alpha-Al2O3, Ca–Y defect pair (Ca_Al–Y_Al), charge 0, spin 1/2, about C1 symmetry, nucleus: Al with 6 O at 1.81 to 1.98 Å, 1.96 Å from the atom with the most spin by DD-PBE0 on HSE06 geometries => net spin on the atom (in its Voronoi cell) -0.009 electrons
c-Si, Pt–Se defect pair (Pt_Si–Se_Si), charge 0, spin 1, about C3v symmetry, nucleus: Si with 4 Si at 2.36 Å, 3.81 Å from the atom with the most spin, mean of 6 alike by r²SCAN on HSE06 geometries (remark: the ground state is unsure; sensitive to the k-mesh) => net spin on the atom (in its Voronoi cell) 0.045 electrons
Si2N2O [Cmc21], B on Si's site next to P on Si's site, charge +1, spin 1/2, about C1 symmetry, nucleus: P with 1 O at 1.56 Å and 3 N at 1.63 to 1.66 Å, part of the defect, 4.17 Å from the atom with the most spin by DD-PBE0 on HSE06 geometries (remark: not fully relaxed) => net spin on the atom (in its Voronoi cell) 0.001 electrons
HfO2 [Pca21], La–Y defect pair (La_Hf–Y_Hf), charge -1, spin 1/2, about C1 symmetry, nucleus: Hf with 7 O at 2.03 to 2.27 Å, 2.06 Å from the atom with the most spin by DD-PBE0 on HSE06 geometries (remark: this charge is never the stable one; the electron may be partly the host's own) => net spin on the atom (in its Voronoi cell) -0.014 electrons
4H-SiC, complex formed by substitutional As on the Si site and substitutional vanadium on the Si site, 4H polytype, charge 0, spin 1, on the hexagonal site of Si and the quasi-cubic site of Si, about Cs symmetry, nucleus: Si with 4 C at 1.83 to 1.91 Å, 3.1 Å from the atom with the most spin, mean of 2 alike by DD-PBE0 on HSE06 geometries => net spin on the atom (in its Voronoi cell) 0.009 electrons
hafnon (HfSiO4), P–Ti defect pair (P_Si–Ti_Hf), charge -1, spin 1, about Cs symmetry, nucleus: Ti with 7 O at 2.13 to 2.46 Å, part of the defect and with the most spin by DD-PBE0 on HSE06 geometries => net spin on the atom (in its Voronoi cell) 1.747 electrons
HfZrO4 [Pc], substitutional Co on the Hf site, polar orthorhombic phase, Hf and Zr in alternate (001) planes, charge -3, spin 1, about C1 symmetry, nucleus: Co with 3 O at 2.02 to 2.09 Å, part of the defect and with the most spin by DFT-HSE06 => net spin on the atom (in its Voronoi cell) 2.038 electrons, net s spin on the atom (in its PAW sphere) 0.001 electrons, net p spin on the atom (in its PAW sphere) 0.012 electrons, net d spin on the atom (in its PAW sphere) 2.027 electrons
m-ZrO2, Cl–Mg defect pair (Cl_O–Mg_Zr), charge -2, spin 1/2, on the O site with 3 Zr at a mean 2.09 Å, about C1 symmetry, nucleus: Zr with 7 O at 2.05 to 2.29 Å, 3.29 Å from the atom with the most spin by DFT-HSE06 => net spin on the atom (in its Voronoi cell) 0.037 electrons, net s spin on the atom (in its PAW sphere) 0.002 electrons, net d spin on the atom (in its PAW sphere) 0.025 electrons